Calculated properties

When SSeSr2 in P4/mmm is calculated with GGA-PBE (remark: doubtful: it includes the strain energy of another functional's geometry), the energy of mixing from SrSe and SrS in the Fm-3m structure is 14.27 meV/atom.